{"compound": "orthorhombic CoNiIn6", "space_group": "Pmn2_1", "method": "PET-OMat-S (machine-learned potential)", "enthalpy of formation [eV atom⁻¹]": -0.04}
{"compound": "trigonal CoNiCuAl2", "space_group": "P3m1", "method": "LDA", "remark": "doubtful: it includes the strain energy of another functional's geometry", "enthalpy of formation [eV atom⁻¹]": -0.29}
{"compound": "Sc2Ga3AlN6", "space_group": "Cmmm", "method": "PBEsol", "enthalpy of formation [eV atom⁻¹]": -0.92}
{"compound": "hexagonal V4AgGaC2", "space_group": "P-6m2", "method": "PBEsol", "enthalpy of formation [eV atom⁻¹]": -0.45}
{"compound": "Ba3P2O2Se6", "space_group": "P-3m1", "method": "MS1", "enthalpy of formation [eV atom⁻¹]": -1.63}
{"compound": "tetragonal Ca4AgAuCu8As6", "space_group": "I-42m", "method": "HSE06", "remark": "doubtful: it includes the strain energy of another functional's geometry", "enthalpy of formation [eV atom⁻¹]": -0.54}
{"compound": "monoclinic IrRh5Al8", "space_group": "P2/m", "method": "r²SCAN", "enthalpy of formation [eV atom⁻¹]": -0.97}
{"compound": "orthorhombic MnFe5Al6", "space_group": "Cmmm", "method": "PBEsol", "enthalpy of formation [eV atom⁻¹]": -0.33}
{"compound": "orthorhombic Li2PbS2Se", "space_group": "Cmc2_1", "method": "PET-OMAD-S (machine-learned potential)", "enthalpy of formation [eV atom⁻¹]": -0.70}
{"compound": "monoclinic ordered Ba0.75Ca0.25ZnSn", "space_group": "C2/m", "method": "BEEF-vdW", "remark": "doubtful: it includes the strain energy of another functional's geometry", "enthalpy of formation [eV atom⁻¹]": -0.49}
{"compound": "trigonal Nb5V2CN6", "space_group": "P3m1", "method": "HSE06", "remark": "doubtful: it includes the strain energy of another functional's geometry", "enthalpy of formation [eV atom⁻¹]": -1.13}
{"compound": "tetragonal VIr3In2", "space_group": "P4/mmm", "method": "r²SCAN-L", "remark": "doubtful: it includes the strain energy of another functional's geometry", "enthalpy of formation [eV atom⁻¹]": -0.27}
{"compound": "IrB3", "space_group": "P-6m2", "method": "LDA", "remark": "doubtful: it includes the strain energy of another functional's geometry", "enthalpy of formation [eV atom⁻¹]": -0.02}
{"compound": "triclinic CuAg3Hg2Sn2S4Se4", "space_group": "P1", "method": "GAM", "enthalpy of formation [eV atom⁻¹]": -0.17}
{"compound": "triclinic ordered Zr1.5Ti0.5Ta3Si4", "space_group": "P1", "method": "r²SCAN+SOC", "remark": "doubtful: it includes the strain energy of another functional's geometry", "enthalpy of formation [eV atom⁻¹]": -0.82}
{"compound": "rhombohedral Ta4V3C7", "space_group": "R-3m", "method": "PET-OMat-S (machine-learned potential)", "enthalpy of formation [eV atom⁻¹]": -0.54}
{"compound": "La2PtCuGe4", "space_group": "Amm2", "method": "r²SCAN+SOC", "remark": "doubtful: it includes the strain energy of another functional's geometry", "enthalpy of formation [eV atom⁻¹]": -0.84}
{"compound": "CdHg2Te3", "space_group": "Pmm2", "method": "SCAN", "remark": "doubtful: it includes the strain energy of another functional's geometry", "enthalpy of formation [eV atom⁻¹]": -0.26}
{"compound": "monoclinic SrSnS2", "space_group": "Cm", "method": "PET-OMat-S (machine-learned potential)", "enthalpy of formation [eV atom⁻¹]": -1.30}
{"compound": "orthorhombic Pt8CuAg3Ga4", "space_group": "Immm", "method": "r²SCAN", "enthalpy of formation [eV atom⁻¹]": -0.39}
{"compound": "orthorhombic ordered Mg0.25Cd0.75O", "space_group": "Cmmm", "method": "TPSS", "remark": "doubtful: it includes the strain energy of another functional's geometry", "enthalpy of formation [eV atom⁻¹]": -1.45}
{"compound": "Y2ScIrGa3SnGe", "space_group": "Pm", "method": "PBEsol", "enthalpy of formation [eV atom⁻¹]": -0.79}
{"compound": "monoclinic TiNi2Te3", "space_group": "P2_1/m", "method": "rev-vdW-DF2", "enthalpy of formation [eV atom⁻¹]": -0.47}
{"compound": "rhombohedral ordered MgGa0.5In1.5O4", "space_group": "R3m", "method": "r²SCAN", "enthalpy of formation [eV atom⁻¹]": -2.19}
{"compound": "cubic ordered HfZrMo0.25W0.75Ir", "space_group": "P-43m", "method": "r²SCAN", "enthalpy of formation [eV atom⁻¹]": -0.47}
{"compound": "rhombohedral ordered In0.25Al0.75P0.5Sb0.5", "space_group": "R3m", "method": "LDA", "remark": "doubtful: it includes the strain energy of another functional's geometry", "enthalpy of formation [eV atom⁻¹]": -0.24}
{"compound": "Sr4Ni2Pt6Si3Ge5", "space_group": "Fmm2", "method": "MACE-MPA-0 (machine-learned potential)", "enthalpy of formation [eV atom⁻¹]": -0.77}
{"compound": "tetragonal TiTa2NbC4", "space_group": "I-4m2", "method": "PET-OMat-S (machine-learned potential)", "enthalpy of formation [eV atom⁻¹]": -0.71}
{"compound": "Sr2Sc2CuAgTe6", "space_group": "Amm2", "method": "HSE06", "enthalpy of formation [eV atom⁻¹]": -1.31}
{"compound": "monoclinic ordered Cs0.5Rb0.5Cd4P2Bi", "space_group": "C2/m", "method": "PET-OMAD-S (machine-learned potential)", "enthalpy of formation [eV atom⁻¹]": -0.14}
{"compound": "orthorhombic ordered Cd0.75Hg0.25Se", "space_group": "Amm2", "method": "MS2", "enthalpy of formation [eV atom⁻¹]": -0.47}
{"compound": "rhombohedral Ca2Pd3Ga", "space_group": "R-3m", "method": "r²SCAN+SOC", "remark": "doubtful: it includes the strain energy of another functional's geometry", "enthalpy of formation [eV atom⁻¹]": -0.81}